At the LDA level, hexagonal gallium(II) sulfide (GaS) (P-6m2) shows a calculated band-gap energy of 1.35 eV. In the lab, GaS (hexagonal, P63/mmc) shows a band gap of 2.59 eV (indirect).